Calculated properties

According to r²SCAN, CuSnSbSe3(001) (space group P21/m) (d_slab = 8.7 Å) (remark: doubtful: it includes the strain energy of another functional's geometry) has a surface energy of 0.10 J/m2.